DFT results

Calculations on the reaction Hf* + 4 F* + 4 Hacac(g) → Hf vacancy + Hf(acac)4(g) + 4 HF(g) at a top Hf atom (originally bonded to 6 F) on HfF4(-111) (1.78 nm² cell) with HSE06-D3(BJ)//r2SCAN+rVV10 (remark: r2SCAN+rVV10 missed its lab check on which materials etch) yield an overall energy of reaction per atom etched of 2.85 eV.